First-principles data

compound, space group, case, functional, result
trigonal CuMnTe₂, No. 164, -, GGA-PBE, lattice constant a 4.150 Å; lattice constant c 5.927 Å; density 7.019 g/cm³; mean distance to the nearest neighbour 2.810 Å; shortest distance from Cu to its first shell of neighbours 2.804 Å; longest distance from Cu to its first shell of neighbours 2.964 Å
monoclinic B₈N₇P, No. 6, -, GGA-PBEsol, lattice constant a 4.591 Å; lattice constant b 2.634 Å; lattice constant c 8.794 Å; density 3.418 g/cm³; mean distance to the nearest neighbour 1.581 Å; β of the conventional cell 100.1 °
tetragonal NiCo₂Si₆, No. 139, "(001) biaxial strain, ε = -1%", GGA-PBEsol, lattice constant a 3.728 Å; lattice constant c 16.18 Å; density 5.097 g/cm³; mean distance to the nearest neighbour 2.287 Å; shortest distance from Ni to its first shell of neighbours 2.320 Å; longest distance from Ni to its first shell of neighbours 2.320 Å
monoclinic Ni₃PtGe₄, No. 6, -, GGA-PBEsol, lattice constant a 5.394 Å; lattice constant b 3.509 Å; lattice constant c 5.867 Å; density 9.894 g/cm³; mean distance to the nearest neighbour 2.363 Å; β of the conventional cell 90.16 °